Computed values

SbI3Br2Cl6 (P-1)
functional: r2SCAN+rVV10
stiffness matrix element C11: 17.6 GPa
stiffness matrix element C12: 7.4 GPa
stiffness matrix element C13: 13.5 GPa
stiffness matrix element C22: 14.6 GPa
stiffness matrix element C23: 6.0 GPa
stiffness matrix element C33: 25.1 GPa

LaMg3P3 (P63/mmc)
functional: r²SCAN
stiffness matrix element C11: 127 GPa
stiffness matrix element C12: 46.0 GPa
stiffness matrix element C13: 31.4 GPa
stiffness matrix element C33: 113 GPa
stiffness matrix element C44: 36.6 GPa

orthorhombic ScZr2Ni4Ge4 (Immm, #71)
functional: r²SCAN
stiffness matrix element C11: 281 GPa
stiffness matrix element C12: 107 GPa
stiffness matrix element C13: 91.8 GPa
stiffness matrix element C22: 248 GPa
stiffness matrix element C23: 87.2 GPa
stiffness matrix element C33: 304 GPa

triclinic Ca2TaVO6 (P-1, #2)
functional: r2SCAN+U
stiffness matrix element C11: 278 GPa
stiffness matrix element C12: 133 GPa
stiffness matrix element C13: 98.2 GPa
stiffness matrix element C22: 296 GPa
stiffness matrix element C23: 100 GPa
stiffness matrix element C33: 354 GPa

Ba2SrMg9 (R-3m)
functional: r²SCAN
stiffness matrix element C11: 41.3 GPa
stiffness matrix element C12: 17.7 GPa
stiffness matrix element C13: 17.0 GPa
stiffness matrix element C33: 49.6 GPa
stiffness matrix element C44: 13.4 GPa
stiffness matrix element C14: -0.8 GPa

monoclinic C12H14Cl2I4N2Pb (P2_1/c, #14)
functional: r2SCAN+rVV10
stiffness matrix element C46: -1.1 GPa

triclinic MnAlO3 (P-1, #2)
functional: r2SCAN+U
stiffness matrix element C44: 101 GPa
stiffness matrix element C55: 126 GPa
stiffness matrix element C66: 121 GPa
stiffness matrix element C14: -0.3 GPa
stiffness matrix element C15: -35.3 GPa
stiffness matrix element C16: 31.5 GPa

orthorhombic Rb2SOF4 (Cmcm, #63)
functional: r²SCAN
remark: elastically unstable
stiffness matrix element C44: 9.8 GPa
stiffness matrix element C55: 18.8 GPa
stiffness matrix element C66: -5.6 GPa

tetragonal WPt6In (P4/mmm, #123)
functional: r²SCAN
stiffness matrix element C11: 352 GPa
stiffness matrix element C12: 198 GPa
stiffness matrix element C13: 193 GPa
stiffness matrix element C33: 336 GPa
stiffness matrix element C44: 85.4 GPa
stiffness matrix element C66: 114 GPa

cubic osmium monosilicide (OsSi) (Pm-3m, #221)
functional: r²SCAN
stiffness matrix element C11: 631 GPa
stiffness matrix element C12: 164 GPa
stiffness matrix element C44: 107 GPa

SrIrGa2 (Cmcm)
functional: r²SCAN
stiffness matrix element C44: 31.0 GPa
stiffness matrix element C55: 57.9 GPa
stiffness matrix element C66: 19.5 GPa

monoclinic PrEr3S6 (P2_1/m, #11)
functional: r²SCAN
stiffness matrix element C46: -0.6 GPa

tetragonal SrIrPtAl2 (P4/nmm, #129)
functional: r²SCAN
stiffness matrix element C11: 175 GPa
stiffness matrix element C12: 73.8 GPa
stiffness matrix element C13: 85.4 GPa
stiffness matrix element C33: 151 GPa
stiffness matrix element C44: 44.7 GPa
stiffness matrix element C66: 47.6 GPa

FeB-type hafnium monoboride
functional: r²SCAN
stiffness matrix element C11: 411 GPa
stiffness matrix element C12: 94.0 GPa
stiffness matrix element C13: 112 GPa
stiffness matrix element C22: 478 GPa
stiffness matrix element C23: 90.9 GPa
stiffness matrix element C33: 357 GPa

monoclinic MgP2 (P2_1/c, #14)
functional: r²SCAN
stiffness matrix element C44: 14.9 GPa
stiffness matrix element C55: 27.3 GPa
stiffness matrix element C66: 29.7 GPa
stiffness matrix element C15: -1.3 GPa
stiffness matrix element C25: 4.6 GPa
stiffness matrix element C35: -0.7 GPa

NaLa5S8 (I-4)
functional: r²SCAN
stiffness matrix element C11: 124 GPa
stiffness matrix element C12: 33.3 GPa
stiffness matrix element C13: 40.7 GPa
stiffness matrix element C33: 130 GPa
stiffness matrix element C44: 31.2 GPa
stiffness matrix element C66: 27.1 GPa

tetragonal SrLaRu2Si2 (P4mm, #99)
functional: r²SCAN
stiffness matrix element C11: 179 GPa
stiffness matrix element C12: 64.9 GPa
stiffness matrix element C13: 26.0 GPa
stiffness matrix element C33: 27.3 GPa
stiffness matrix element C44: 26.9 GPa
stiffness matrix element C66: 88.1 GPa

BaIn2GaGe (Imm2)
functional: r²SCAN
stiffness matrix element C11: 58.1 GPa
stiffness matrix element C12: 46.3 GPa
stiffness matrix element C13: 37.4 GPa
stiffness matrix element C22: 65.5 GPa
stiffness matrix element C23: 23.0 GPa
stiffness matrix element C33: 77.6 GPa

hexagonal Pd6Ge2Si (P-62m, #189)
functional: r²SCAN
stiffness matrix element C11: 245 GPa
stiffness matrix element C12: 155 GPa
stiffness matrix element C13: 155 GPa
stiffness matrix element C33: 188 GPa
stiffness matrix element C44: 86.8 GPa

orthorhombic YAl2N3 (Cmc2_1, #36)
functional: r²SCAN
stiffness matrix element C44: 104 GPa
stiffness matrix element C55: 86.0 GPa
stiffness matrix element C66: 65.4 GPa

triclinic CaUO2(SeO3)2 (P-1, #2)
functional: r²SCAN
stiffness matrix element C45: 4.0 GPa
stiffness matrix element C46: 7.0 GPa
stiffness matrix element C56: 3.6 GPa

monoclinic TiPt2Zn3 (C2/m, #12)
functional: r²SCAN
stiffness matrix element C46: 3.4 GPa

monoclinic ordered KBr0.2Cl0.8 (C2/m, #12)
functional: r2SCAN+rVV10
stiffness matrix element C11: 29.3 GPa
stiffness matrix element C12: 18.7 GPa
stiffness matrix element C13: 12.5 GPa
stiffness matrix element C22: 33.8 GPa
stiffness matrix element C23: 8.2 GPa
stiffness matrix element C33: 39.7 GPa

Sc5Ta (Amm2)
functional: r²SCAN
stiffness matrix element C11: 126 GPa
stiffness matrix element C12: 34.7 GPa
stiffness matrix element C13: 47.7 GPa
stiffness matrix element C22: 134 GPa
stiffness matrix element C23: 48.2 GPa
stiffness matrix element C33: 114 GPa